First-principles data

Crystal  Case  Method  Bader charge on the reacting Zr atom in the transition state [e]  Bader charge on the reacting C atom in the transition state [e]
hydroxylated monoclinic ZrO2(-111), with 4.5 bridging OH per nm²  reaction butanal → butanal* (bound by its C and its O), 1.33 nm² cell  r²SCAN+rVV10  2.69  1.04